Simulation summary

Pd in Fm-3m (at 2.5 GPa) was studied in WC, where its N(E) within ~0.2 eV of EF equals 2.099 states/eV per atom and its average band velocity magnitude at EF equals 3.017 10⁵ m/s.
TiOHCl in Pmm2, #25 was studied in SevenNet-0 (machine-learned potential), where its enthalpy of formation equals -1.40 eV/atom.
MgZnO₂ in Pmn2₁, #31 (under uniaxial strain of -3% in the [010] direction, other dimensions fixed) was studied in MACE-MPA-0 (machine-learned potential), where its strain-induced change in total energy equals 6.678 meV atom⁻¹ and its uniaxial stress (tension positive) equals -5.833 GPa.
Within EAM (force field), Fe₅Cu₃ in I4/mmm, #139 (remark: without LO-TO splitting) is found to have a highest optical phonon frequency at Γ of 270 cm-1.
PdPt in Fd3̄m, #227 was studied in MACE-MPA-0 (machine-learned potential), where its enthalpy of formation equals -0.04 eV/atom.
MnB4 in Immm (spins alternating (110) planes) was studied in LDA, where its N(E) within ~0.4 eV of EF equals 0.295 states/eV per atom, its highest spin magnetic moment among all atomic sites equals 0.000 μ_B and its energy referenced to the solution from a ferromagnetic initial guess equals 17.00 meV per Mn atom.
Within HSE06, BaYbPI in R3m, #160 (remark: 4f levels left out) is found to have a calculated direct band gap of 2.223 eV.
Within PBEsol, KRbH2 in P4/mmm is found to have an enthalpy of formation of -0.16 eV/atom.
Pb2ZrTiO6 in R3m was studied in PET-OMat-S (machine-learned potential), where its volume per atom equals 13.9 A^3/atom.
CoCu in Pm3̄m, #221 was studied in rev-vdW-DF2 (remark: doubtful: it includes the strain energy of another functional's geometry), where its relative total energy (C2/m phase taken as zero) equals 132.8 meV atom⁻¹.
Within PBE, C₃Si₅ in C2/c, #15 is found to have an enthalpy of formation of 0.15 eV/atom.
Within SevenNet-0 (machine-learned potential), WV₃Si₂Ge₂ in Pm, #6 (remark: doubtful: it relaxed to a cell whose proportions differ from the given one's by over 8%) is found to have a G_Hill of 41.41 GPa, a Hill Young's modulus EH of 114.3 GPa, a VRH Poisson's ratio of 0.380, a longitudinal acoustic velocity (polycrystalline average) of 5.295 km s⁻¹, a polycrystalline shear wave velocity of 2.330 km s⁻¹ and a Debye temperature derived from elastic moduli of 320.1 K.
Within r2SCAN, α-GeTe in R3m (-2.4% biaxial strain in the (0001) plane) is found to have a lowest optical-branch frequency at the BZ center (negative for an imaginary mode) of 124.5 cm-1.
Within PBE, Lu3Fe3Ga8 in Immm is found to have a highest spin magnetic moment among all atomic sites of 2.330 μ_B.
Within LDA+U, SnSi₂GeO₈ in P1̄, #2 is found to have an electron band mass of 0.33 m0.
Within PBE, a sheet of SnGeSe2 is found to have a lowest optical-branch frequency at the BZ center (negative for an imaginary mode) of 58.03 cm-1.